DFT results

We ran r2SCAN on Ir2Re [I41/amd, No. 141] (along: 0 0 1) and found that its σ_ideal (tension ∥ c) is 35.6 GPa and its tensile strain at maximum stress is 32 %. When Nb11O13 [P4/mmm] (along: 0 0 1) is calculated with r2SCAN, the σ_ideal (tension ∥ c) is 37.2 GPa and the tensile strain at maximum stress is 16 %. We ran r2SCAN on HfN [P63/mmc, No. 194] (along: 0 0 1) and found that its σ_ideal (tension ∥ c) is 66.5 GPa and its tensile strain at maximum stress is 32 %. We ran r2SCAN on Nb2SiO [P4/mmm, No. 123] (along: 0 0 1) and found that its σ_ideal (tension ∥ c) is 27.5 GPa and its tensile strain at maximum stress is 52 %.